DFT results

According to transition-state theory on rev-vdW-DF2//r²SCAN+rVV10, (2,4-dimethylpentadienyl)(ethylcyclopentadienyl)ruthenium adsorbed on a full inhibitor layer of aniline (bound by aniline → C6H6N* + ½ H2; 1.9 per nm²) on clean Ru(0001) (1.57 nm² surface unit cell) (remark: not checked against measurements; with estimated vibrations) has a Arrhenius activation energy of molecular desorption (250 °C) of 0.78 eV, a log10 of the rate constant of molecular desorption in s⁻¹ (150 °C) of 9.5, a log10 of the rate constant of molecular desorption in s⁻¹ (250 °C) of 11.3 and a log10 of the rate constant of molecular desorption in s⁻¹ (350 °C) of 12.5. At the r²SCAN on r²SCAN+rVV10 geometries level, a Cl atom (bonded to Hf; accepting an H bond from O; one of 4 alike) of intact adsorbed HfCl4 on hydroxylated α-Al2O3(0001), with 15.3 bridging OH per nm² (coverage 0.73 per nm²) shows a Bader charge of Cl (ground state) of -0.66 e, a Bader charge of Cl (with the core hole, counting its charge) of 0.06 e, an adsorbate's gain of Bader electrons with the core hole (which overstates the charge transfer) of 0.16 and a range of the initial-state Cl 2p3/2 shifts over the like atoms (highest less lowest) of 0.16 eV.